{"formula": "N on O's site in amorphous In-Ga-Zn oxide (In:Ga:Zn = 1:3:2)", "case": "mean over sites, Fermi level at the conduction band minimum, against ½N2 and ½O2", "xc": "hybrid DFT (HSE06)", "remark": "a learned potential made the glass; not checked against measurements, and a related check on crystals missed; a single hole may be bound too weakly", "formation energy in charge state 0 [eV]": 4.73}
{"formula": "SiCl2CH2CHCH2 adsorbed on Si-terminated PtSi(011) (axes b < a < c)", "xc": "rev-vdW-DF2", "remark": "this method missed its lab check", "formation energy w.r.t. CH4(g) + SiH4(g) + HCl(g) + H2(g) [eV]": -0.86}
{"formula": "atomic N adsorbed on Si-terminated hexagonal MoSi2(10-11)", "xc": "RPBE//rev-vdW-DF2", "remark": "the same calculation in rev-vdW-DF2 missed its lab check", "formation energy relative to NH3(g) and H2(g) [eV]": 0.72}
{"formula": "CF2C(O)O adsorbed on the Rh (211) facet", "xc": "r²SCAN+rVV10//rev-vdW-DF2", "remark": "the same calculation in rev-vdW-DF2 missed its lab check; the slab's lower magnetic state isn't used", "formation energy w.r.t. H2O(g) + CH4(g) + HF(g) + H2(g) [eV]": 3.54}